First-principles data

r2SCAN predicts that Ir on Ge's site in diamond-cubic Ge [Fd-3m] (at the measured lattice, charge +1) has a q$_{Bader}$(Ge) averaged over 4 atoms 2.4 Å from the defect center of 0.17 e and a q$_{Bader}$(Ge) averaged over 11 atoms 4.0 Å from the defect center of 0.00 e.